| Crystal | Space group | System | Functional | Result |
|---|---|---|---|---|
| K2ScInI6 | R3 | - | r2SCAN+rVV10 | average volume per atom 42.9 A^3/atom |
| NpRb2Cl4F2 | No. 12 | - | r2SCAN+U | average Rb Bader charge 0.89 e; average Np Bader charge 2.53 e; average Cl Bader charge -0.72 e; average F Bader charge -0.72 e |
| Al5Ag7La | No. 44 | - | DFT (r2SCAN) | shortest Ag–Al distance 2.67 angstrom; closest Al–Al contact distance 2.67 angstrom; shortest La–Ag distance 3.15 angstrom |
| TlAgZrSe3 | P21/m | - | r2SCAN+rVV10 | shortest Ag–Se distance 2.60 angstrom; shortest Zr–Se distance 2.65 angstrom; shortest Tl–Se distance 3.26 angstrom |
| GaTiZr | No. 194 | - | DFT (r2SCAN) | ω_p 3.62 eV; rms Fermi velocity ⟨v_F²⟩^(1/2) 3.29 ×10⁵ m/s; ρλ 12.9 ×10⁻¹⁶ Ω m²; min. plasma freq. 3.00 eV; plasma frequency along the direction where it is highest 4.62 eV; product of bulk resistivity and mean free path (ρ_0λ) along the optimal axis 8.46 ×10⁻¹⁶ Ω m² |
| (H3O)F | Pnma | - | r2SCAN+rVV10 | 44 component of the elastic stiffness tensor in Voigt notation 22.3 GPa; 55 component of the elastic stiffness tensor in Voigt notation 11.7 GPa; 66 component of the elastic stiffness tensor in Voigt notation 7.1 GPa |
| GaRuV6 | No. 200 | 99Ru Mössbauer spectrum | DFT (r2SCAN) | isomer shift (IS) at the Ru site relative to Ru metal 0.39 mm/s; Ru Mössbauer quadrupole coupling constant e²qQ 0.00 mm/s |
| RuVNb2 | No. 123 | - | DFT (r2SCAN) | Nb 4d orbital occupancy per atom 4.2; centre of gravity of the occupied Nb 4d states with respect to the Fermi energy -2.46 eV; V 3d orbital occupancy per atom 3.9; centre of gravity of the occupied V 3d states with respect to the Fermi energy -1.44 eV; Ru 4d orbital occupancy per atom 7.3; centre of gravity of the occupied Ru 4d states with respect to the Fermi energy -3.12 eV |
| K3NiCO7P | No. 59 | - | r2SCAN+U | electron density-of-states effective mass 30 m_0; N_c at 300 K 4.1e+21 cm^-3; splitting between the lowest CB and the next like-spin CB 0.00 eV; m_h 15 m_0; m*_DOS,h 12 m_0; VB effective density of states at 300 K 1.1e+21 cm^-3 |
| Ti2La2O5Se2 | No. 12 | - | r2SCAN + spin-orbit coupling | valence-band spin splitting Δ_v 0.00 meV; linear-in-k valence-band spin-splitting parameter 0.00 eV Å; conduction-band spin splitting 0.00 meV; spin-splitting parameter α of the conduction band 0.00 eV Å |
| PdZr2H2 | No. 139 | - | DFT (r2SCAN) | R at λ = 450 nm 34 %; R at λ = 550 nm 41 %; R at λ = 633 nm 51 %; R at λ = 650 nm 53 % |
| BiLa4PTe2 | No. 10 | - | r2SCAN+rVV10 | worst-axis ρ_0λ 31.6 ×10⁻¹⁶ Ω m² |